Computed values

When Ba₃ClF₅Hf₂K₂O₅ in P4/nmm, No. 129 is calculated with r2SCAN+rVV10, the density is 5.72 g/cm³, the energy above competing phases is 46 meV/atom and the cohesive energy is 5.95 eV/atom. When BiO₆ScTi in I4, No. 79 is calculated with r²SCAN, the density is 4.86 g/cm³, the energy above competing phases is 142 meV/atom and the cohesive energy is 5.54 eV/atom. When InNb₁₆O₃₂RbSr₆ in Pm, No. 6 is calculated with r²SCAN, the density is 5.81 g/cm³, the energy above competing phases is 31 meV/atom, the cohesive energy is 6.48 eV/atom and the states at Fermi level is 0.08 per eV per atom. We ran r2SCAN+U on CaO₄V₂ in P2₁/c, No. 14 and found that its density is 4.61 g/cm³ and its energy above competing phases is -72 meV/atom. When Sr3Ru8O16 in P-1 is calculated with r²SCAN, the density is 6.05 g/cm³, the energy above competing phases is 126 meV/atom, the cohesive energy is 5.23 eV/atom and the states at Fermi level is 0.17 per eV per atom. We ran r²SCAN on In₄SSe₅ in I4̄m2, No. 119 and found that its density is 5.48 g/cm³, its energy above competing phases is 11 meV/atom and its cohesive energy is 3.21 eV/atom. When GeIn₄S₄ in Pa3̄, No. 205 is calculated with r²SCAN, the density is 4.71 g/cm³, the energy above competing phases is -16 meV/atom and the cohesive energy is 3.45 eV/atom. When Ag₂Ca₃Pd₁₅ in Cmmm, No. 65 is calculated with r²SCAN, the density is 9.78 g/cm³, the energy above competing phases is 47 meV/atom, the cohesive energy is 3.99 eV/atom and the states at Fermi level is 0.97 per eV per atom.